DFT results

When NaCd2Zn2P3 [R-3m] (300 K) is calculated with r²SCAN, the frequency below which heat is carried (50%) is 56 cm-1 and the frequency below which heat is carried (90%) is 119 cm-1.

When MgZnTe2 [R3m] (300 K) is calculated with r²SCAN+rVV10, the frequency below which heat is carried (50%) is 36 cm-1 and the frequency below which heat is carried (90%) is 73 cm-1.

When K2LiCoH6 [P-3m1] (300 K) is calculated with r²SCAN, the frequency below which heat is carried (50%) is 74 cm-1 and the frequency below which heat is carried (90%) is 173 cm-1.

When half-Heusler CePtBi (600 K) is calculated with r²SCAN+rVV10, the frequency below which heat is carried (50%) is 38 cm-1 and the frequency below which heat is carried (90%) is 88 cm-1.

When Mn3PS8 [R-3m] (600 K) is calculated with r²SCAN+rVV10, the frequency below which heat is carried (50%) is 89 cm-1 and the frequency below which heat is carried (90%) is 193 cm-1.

We ran r²SCAN+rVV10 on Na4HgP2 [R-3m] (at 300 K) and found that its frequency below which heat is carried (50%) is 38 cm-1 and its frequency below which heat is carried (90%) is 154 cm-1.

When Ru2ZrGe [Fm-3m] (600 K) is calculated with r²SCAN, the frequency below which heat is carried (50%) is 126 cm-1 and the frequency below which heat is carried (90%) is 201 cm-1.

When InGa2AlO6 [C2/c] (600 K) is calculated with r²SCAN, the frequency below which heat is carried (50%) is 70 cm-1 and the frequency below which heat is carried (90%) is 174 cm-1.